Calculated properties

Calculations on YMnC2 (Cmcm) (spins 90° spiral) with DFT (LDA) yield a density of states within about 0.4 eV of the Fermi level of 0.639 states/eV per atom and a largest spin moment on one atom of 0.891 μB.